| formula | symmetry | case | theory | remark | result |
|---|---|---|---|---|---|
| Y3ThN4 | Pm-3m | spin-orbit: if heavy | the Boltzmann equation for a metal (on r2SCAN's electron-phonon coupling, with PBEsol's spin-orbit correction) | - | intrinsic (phonon-limited) resistivity ρ at 300 K 16.41 μΩ-cm; r2SCAN electron-phonon resistivity at 300 K in the lowest-resistivity direction, including any SOC correction 16.41 μΩ-cm; r2SCAN electrical resistivity anisotropy ratio (max/min, including any SOC correction) 1.00; electron λ_mfp (300 K, r2SCAN, any SOC correction applied) 13.6 nm; Drude relaxation time at 300 K (r2SCAN, with any spin-orbit correction) 16.0 fs; r2SCAN resistivity of a square wire of width 8 nm at 300 K, including any spin-orbit correction 37.3 μΩ-cm |
| Gd4Al4O11 | Pm | - | r2SCAN | - | phonon MFP at 50% of cumulative κ_L at 300 K from the Boltzmann transport equation with r2SCAN 85.5 nm; relative weight of four-phonon processes in the scattering of heat-conducting phonons at 300 K (r2SCAN Boltzmann transport) 4.7 % |
| Ti8N7 | P4/mmm | - | r2SCAN | - | mass density 5.30 g/cm³; E_compound − E_competing phases 27 meV atom⁻¹; cohesive energy E_c 6.58 eV/atom; DOS(E_F) 0.45 per eV per atom |
| rock-salt CaPo | - | temperature: 300, bands: hse06, carriers: electrons, doping: 19 | phonons at Γ and the response to a field (r2SCAN+rVV10) | - | DC dielectric constant specified in the AMSET settings 12.3; effective POP energy 25 meV |
| Si2O(BO3)2 | P321 | - | r2SCAN, static, by perturbation theory | - | max. static d_eff (all polarizations parallel) 0.95 pm/V; static Kurtz–Perry effective NLO coefficient d_KP 0.65 pm/V |
| Li8Ta3W2Sb5O30 | P1 | - | r2SCAN | - | volume 10.7 A^3/atom |
| BeAl2Si3O10 | P-1 | - | r2SCAN | - | volume 8.7 A^3/atom |
| Ca2ZnSiTe | P6_3/mmc | temperature: 300 | HSE06 | k-mesh untested | highest principal lattice thermal conductivity at 300 K from the Peierls–Boltzmann equation with the HSE06 hybrid functional 4.04 W/(m K); average isotopically pure lattice thermal conductivity at 300 K (BTE, HSE06) 3.79 W/(m K); a-axis lattice thermal conductivity at 300 K (BTE, HSE06) 4.04 W/(m K); κ_L along b at 300 K (BTE, HSE06) 4.04 W/(m K); component of the lattice thermal conductivity tensor along c at 300 K (DFT-HSE06, BTE) 2.90 W/(m K) |